Compound	System	Theory	Remark	Result
amorphous Al2O3 surface with an OH density of 7.2 nm⁻²	reaction O-H* + ZnEt2 → O-ZnEt* + C2H6 (ZnEt2 = diethylzinc), simulation cell cross-section 1.11 nm²	r2SCAN+rVV10	one patch of a glass that a learned potential made; the slab has a lower form	H–C separation at the saddle point for the bond that forms 1.48 angstrom; Zn–O separation at the saddle point for the bond that forms 2.74 angstrom; dTS(O–H) of the bond cleaved in the reaction 1.21 angstrom; dTS(Zn–C) of the bond cleaved in the reaction 2.09 angstrom; lower bound on ν_imag of the transition state 984 cm-1; ZPE correction to the transition-state energy, relative to the separated reactants -0.07 eV
amorphous Si3N4, surface groups: 4.3 NH2/nm² + 4.3 NH/nm²	reaction C2H3O2* + H* → CH4 + CO2* at a full inhibitor layer of acetic acid (bound by AcOH + NH2* → C2H3O2* + NH3; 4.3 per nm²), simulation cell cross-section 1.16 nm²	r2SCAN+rVV10	one patch of a glass that a learned potential made; the slab has a lower form	H–C separation at the saddle point for the bond that forms 1.22 angstrom; interatomic C–C distance at the TS for a bond that breaks 2.05 angstrom; dTS(N–H) of the bond cleaved in the reaction 1.67 angstrom; lower bound on ν_imag of the transition state 734 cm-1
amorphous SiO2 with 4.1 OH per nm²	reaction O-H* + BuCCH → O-(BuCCH·H)* (BuCCH = 1-hexyne), 1.45 nm² cell	r2SCAN+rVV10	one patch of a glass that a learned potential made; the slab has a lower form	H–C separation at the saddle point for the bond that forms 1.16 angstrom; C–O separation at the saddle point for the bond that forms 2.35 angstrom; dTS(O–H) of the bond cleaved in the reaction 1.58 angstrom; lower bound on ν_imag of the transition state 270 cm-1; ZPE correction to the transition-state energy, relative to the separated reactants -0.09 eV
model native oxide of Cu: Cu2O(100), bridging OH coverage 5.6 per nm²	reaction O-H* + Ru(EtCp)2 → O-Ru(EtCp)* + EtCpH (Ru(EtCp)2 = bis(ethylcyclopentadienyl)ruthenium), simulation cell cross-section 1.43 nm²	r2SCAN+rVV10	-	H–C separation at the saddle point for the bond that forms 1.35 angstrom; Ru–O separation at the saddle point for the bond that forms 2.21 angstrom; dTS(O–H) of the bond cleaved in the reaction 1.25 angstrom; lower bound on ν_imag of the transition state 1175 cm-1
OH/H-terminated Si(100)-(2×1) (one of each per dimer, all OH on the same side of the dimer row)	reaction O-H* + AlMe3 → O-AlMe2* + CH4 (first ligand exchange), slab area 1.18 nm² per cell	r2SCAN+rVV10	-	saddle-point distance R(H···C) of the bond formed in the reaction 1.53 angstrom; saddle-point distance R(Al···O) of the bond formed in the reaction 1.87 angstrom; TS bond length of the scissile O-H bond 1.15 angstrom; TS bond length of the scissile Al-C bond 2.10 angstrom; lower bound on the magnitude of the TS imaginary frequency 1056 cm-1
bare Ru(0001)	reaction Et* + H* → C2H6 (ligand's removal by adsorbed hydrogen; following C2H6 → Et* + H*), 1.01 nm² cell	r2SCAN+rVV10	-	R(H-C) in the transition-state geometry, new bond 1.57 angstrom; length of the shortest of 3 scissile H–Ru bonds in the TS geometry 1.68 angstrom; TS bond length r(H–Ru), longest of 3 bonds broken in the reaction 3.07 angstrom; length of the shortest of 3 scissile C–Ru bonds in the TS geometry 2.28 angstrom; TS bond length r(C–Ru), longest of 3 bonds broken in the reaction 3.66 angstrom; lower bound on ν_imag at the transition state 972 cm-1
amorphous InGaZnO4 surface with an OH density of 6.9 nm⁻²	reaction O-Mg(C5H5)* + H2O → O-Mg(OH)* + CpH (co-reactant's ligand exchange; following O-H* + MgCp2 → O-Mg(C5H5)* + CpH; the grafted Mg is bonded to one O and one OH of the surface), periodic surface cell, 1.16 nm²	r2SCAN+rVV10	one patch of a glass that a learned potential made	R(H-C) in the transition-state geometry, new bond 1.28 angstrom; R(Mg-O) in the transition-state geometry, new bond 1.94 angstrom; TS bond length of the O–H bond that is cleaved 1.42 angstrom; length of the shortest of 5 scissile Mg–C bonds in the TS geometry 2.43 angstrom; TS bond length r(Mg–C), longest of 5 bonds broken in the reaction 3.07 angstrom; lower bound on ν_imag at the transition state 625 cm-1
AlN(0001), with NH2 on three in four of the top Al atoms and NH3 on the rest	reaction N-H* + hexyne → N-(hexyne·H)* (hexyne = 3-hexyne), 1.00 nm² cell	r2SCAN+rVV10	the polar slab has an unscreened field	H–C separation at the saddle point for the bond that forms 1.68 angstrom; C–N separation at the saddle point for the bond that forms 1.99 angstrom; dTS(N–H) of the bond cleaved in the reaction 1.10 angstrom; lower bound on ν_imag of the transition state 281 cm-1; ZPE correction to the transition-state energy, relative to the separated reactants -0.01 eV
amorphous HfO2 surface with an OH density of 6.7 nm⁻²	reaction C3H7Cl2Si* + H* → C3H8 + Cl2Si* at a full inhibitor layer of trichloro(propyl)silane (bound by Si(nPr)Cl3 + H* → SiC3H7Cl2* + HCl; 2.5 per nm²), simulation cell cross-section 1.19 nm²	r2SCAN+rVV10	one patch of a glass that a learned potential made	H–C separation at the saddle point for the bond that forms 1.13 angstrom; dTS(Si–C) of the bond cleaved in the reaction 2.46 angstrom; dTS(O–H) of the bond cleaved in the reaction 1.97 angstrom; lower bound on ν_imag of the transition state 113 cm-1
hydroxylated m-ZrO2(-111), bridging OH coverage 4.5 nm⁻²	reaction O-H* + Hf(MeCp)2Me(OMe) → O-Hf(MeCp)2(OMe)* + CH4 (Hf(MeCp)2Me(OMe) = methoxo(methyl)bis(methylcyclopentadienyl)hafnium), simulation cell cross-section 1.33 nm²	r2SCAN+rVV10	other bonds change too	H–C separation at the saddle point for the bond that forms 1.49 angstrom; Hf–O separation at the saddle point for the bond that forms 2.06 angstrom; dTS(O–H) of the bond cleaved in the reaction 1.15 angstrom; dTS(Hf–C) of the bond cleaved in the reaction 2.64 angstrom; lower bound on ν_imag of the transition state 994 cm-1